Calculated properties

At the r2SCAN meta-GGA level, YScHf (Cmcm) shows a calculated SOC-corrected band gap of 0.00 eV. According to r²SCAN+rVV10, C11H18N2Sn (P-1, No. 2) has a ΔE(VB1–VB2) of 0.08 eV. According to r²SCAN+U, Na3ScMo2O6 (C2/m) has an electron effective mass m* of 7.60 m₀. At the r2SCAN meta-GGA level, AuCu4Pd3 (P4/mmm, No. 123) shows a dNN(Pd–Cu) of 2.58 angstrom and a dNN(Cu–Au) of 2.65 angstrom.